Calculations on IrSn2 (Fm-3m) with PBEsol+SOC yield an electron-phonon coupling strength of 0.47, a proportion of the total e-ph coupling strength λ carried by the three lowest-lying branches of 52 %, a superconducting Tc of 0.59 K, a Tc (anisotropic) of 0.61 K, a McMillan Tc of 0.69 K and an Allen–Dynes Tc of 0.70 K. When IrSn2 (Fm-3m) is measured, the superconducting temperature is 0.78 K. Calculations on Hf5ZnSb3 (P63/mcm) with PBEsol+SOC yield an electron-phonon coupling strength of 0.26, a proportion of the total e-ph coupling strength λ carried by the three lowest-lying branches of 10 %, a superconducting Tc of 0.00 K, a Tc (anisotropic) of 0.00 K, an electronic specific heat coefficient γ including electron-phonon enhancement of 11 mJ/(K² mol of formula units) and a D(EF) including both spins of 0.42 per eV per atom.